| Crystal | Space group | Theory | Energy of mixing from NaTaO3 and KTaO3 in the R-3 structure [meV/atom] |
|---|---|---|---|
| KNaTa2O6 | #146 | r²SCAN | 17.68 |